Calculated properties

At the TASK on r²SCAN+rVV10 geometries level, 2H-WS2 (P63/mmc) with Te on 6.25% of the S sites (2.3×10²¹ cm⁻³) (bulk layered crystal, periodic array of neutral dopants, at the undoped r2SCAN+rVV10 lattice, no spin-orbit coupling) (remark: not checked against measurements; other states lie between the host-like edges) shows a calculated gap between the doped cell's filled and empty bands (at the sampled k-points) of 1.188 eV.
According to TASK on r²SCAN geometries, MgZnO2 (Pmc21) with 12.5% of the Zn sites occupied by W (2.6×10²¹ cm⁻³) (ordered alloy, periodic array of neutral dopants, at the undoped r2SCAN lattice, site symmetry m, no spin-orbit coupling) (remark: not checked against measurements; the host is distorted throughout the cell; another form is close in energy, and other methods may prefer it) has a calculated gap between the doped cell's filled and empty bands (at the sampled k-points) of 1.646 eV.
According to LAK on r²SCAN+rVV10 geometries, 2H-WSe2:F (P63/mmc, 6.25% Se-site substitution, [F] = 2.0×10²¹ cm⁻³) (bulk layered crystal, periodic array of neutral dopants, at the undoped r2SCAN+rVV10 lattice, site symmetry m, no spin-orbit coupling) (remark: not checked against measurements; another form is close in energy, and other methods may prefer it; other states lie between the host-like edges) has a calculated gap between the doped cell's filled and empty bands (at the sampled k-points) of 0.815 eV.
At the TASK on r²SCAN geometries level, 4H-SiC:S (P63mc, 1.56% of Si sites, [S] = 7.6×10²⁰ cm⁻³) (periodic array of neutral dopants, site beside 4 C (hexagonal), at the undoped r2SCAN lattice, site symmetry m, no spin-orbit coupling) (remark: not checked against measurements; another form is close in energy, and other methods may prefer it; other states lie between the host-like edges) shows a calculated gap between the doped cell's filled and empty bands (at the sampled k-points) of 1.454 eV.
At the LAK on r²SCAN geometries level, rutile-phase GeO2 (space group P42/mnm) with 2.08% of the Ge atoms replaced by Nb (7.5×10²⁰ cm⁻³) (periodic array of neutral dopants, at the undoped r2SCAN lattice, no spin-orbit coupling) (remark: not checked against measurements; other states lie between the host-like edges) shows a calculated gap between the doped cell's filled and empty bands (at the sampled k-points) of 0.615 eV.
According to r2SCAN, 3C-SiC (space group F-43m) doped with 1.5×10²¹ cm⁻³ V occupying 3.12% of the Si sites (periodic array of neutral dopants, at the undoped r2SCAN lattice, site symmetry -42m, no spin-orbit coupling) (remark: not checked against measurements; another form is close in energy, and other methods may prefer it; other states lie between the host-like edges) has a calculated gap between the doped cell's filled and empty bands (at the sampled k-points) of 0.463 eV.